Computed values

We ran r²SCAN with spin–orbit coupling on electrons in Ag2GaBSe4 (I-4) and found that its Seebeck coefficient at 600 K (doping 1e+18 per cm³) is -328 μV/K, its Seebeck coefficient at 600 K (doping 1e+19 per cm³) is -150 μV/K and its Seebeck coefficient at 600 K (doping 1e+20 per cm³) is -48 μV/K.